First-principles data

HSE06 on r2SCAN geometries gives the I1 stacking fault on (0001) in Si (elemental silicon) (P63/mmc) (remark: not checked against measurements) a fault energy per unit area of -39.2 mJ/m².
HSE06 on r2SCAN geometries gives the antiphase boundary on (110) in SiC (F-43m) (after sliding sideways from the ideal structure, under 2% compressive biaxial strain in the plane) (remark: not checked against measurements) a fault energy per unit area of 2346 mJ/m².
HSE06 on r2SCAN geometries gives the (110) antiphase boundary in CdTe (cadmium(II) telluride) (F-43m) (translated parallel to the fault from the ideal position, compressed 3% perpendicular to it at constant stress, mechanical work included) (remark: not checked against measurements) a fault energy per unit area of 1028 mJ/m².
r2SCAN gives the intrinsic stacking fault on (111) in GaAs (F-43m) (in a short supercell) (remark: this method missed its lab check on alloys) a fault energy per unit area of 51.5 mJ/m².